1. pristine Ru(0001), surface Ru atom (bonded to 9 Ru, and to O of the adsorbate; 0.1 Å above the adsorbate-free surface's top heavy atom; one of 3 alike) beside intact adsorbed Hf(OEt)4, coverage 0.63 per nm²: r2SCAN+rVV10 smallest bond length d(Ru–Ru) 2.62 Å, max. Ru-Ru bond distance 2.76 Å, Ru–O bond length to the adsorbate 2.15 Å